[DFT (PBE)] BeMgO2 (space group P3m1): calculated band gap E_g = 4.5 eV